First-principles data

magnesium-doped 4H-SiC (P6_3mc) containing 3.0×10²¹ cm⁻³ of substitutional Mg_Si (6.25% of that sublattice) (ordered neutral k-site dopants, 4 C neighbors, undoped-host lattice (r2SCAN), site sym. 3m, w/o SOC) was studied in HSE06 on r2SCAN geometries (remark: not checked against measurements; another form is close in energy, and other methods may prefer it), where its ΔE$_{C}$ on doping (host-core aligned) equals 0.107 eV, its spectral weight retained by the conduction band edge equals 97 %, its atom-projected weight of Mg at the conduction band edge E$_{C}$ equals 1.1 % and its difference in conduction band edge energy between spin channels (minority minus majority) equals 0.018 eV.